Calculated properties

Formula & Theory & Remark & Harmonic heat capacity (100 K) [J/(g K)] & Harmonic heat capacity (150 K) [J/(g K)] & Harmonic heat capacity (200 K) [J/(g K)] & Harmonic heat capacity (250 K) [J/(g K)] & Harmonic heat capacity (300 K) [J/(g K)] & Harmonic heat capacity (400 K) [J/(g K)] \\
\hline
amorphous Ni62N23Mo15 & r²SCAN & a learned potential made the glass & 0.216 & 0.293 & 0.341 & 0.373 & 0.394 & 0.420 \\